Calculated properties

Ca3Mg7Ga4 (#12) | r²SCAN | states at the Fermi level 0.42 per eV per atom
V3NiGa4 (Pmn21) | r²SCAN | states at the Fermi level 0.38 per eV per atom
BaCoPuS3 (#63) | r²SCAN | states at the Fermi level 0.25 per eV per atom
Sr2Pt3Ga5 (#72) | r²SCAN | states at the Fermi level 0.35 per eV per atom
LaRuIn2 (Cmcm) | r²SCAN | states at the Fermi level 0.40 per eV per atom
Ba2TiIrO6 (Fm-3m) | r²SCAN | states at the Fermi level 0.32 per eV per atom
TaFeRhGa (#216) | r²SCAN | states at the Fermi level 0.30 per eV per atom
Ba5PtAg2O (#36) | r²SCAN | states at the Fermi level 0.53 per eV per atom
AgHg6F12 (R-3) | r²SCAN | states at the Fermi level 0.074 per eV per atom
VWRh2 (#123) | r²SCAN | states at the Fermi level 0.78 per eV per atom
La3Ag2 (#139) | r²SCAN | states at the Fermi level 0.95 per eV per atom
CoPt6Cu (#225) | r²SCAN | states at the Fermi level 0.84 per eV per atom